| Formula | Symmetry | Method | Heat of formation [eV atom⁻¹] |
|---|---|---|---|
| GaAlN₂ | I4̄2d | r2SCAN | -1.12 |